According to r2SCAN, GaAlNP (P3m1) (at 1.5 GPa) has a mean atomic volume of 15 A^3/atom.
According to r2SCAN, CsGeFBr2 (P21/m, monoclinic) (remark: doubtful: two programs disagree under PBEsol) has an ω_max(Γ) of the simulation cell of 514.4 1/cm.
According to PBEsol, Nb6RhAu (Pm-3) has an E_f of -0.2 eV/atom.
According to HSE06, PdB (I4/mmm, tetragonal) has a calculated VBM–CBM gap of 0.0 eV.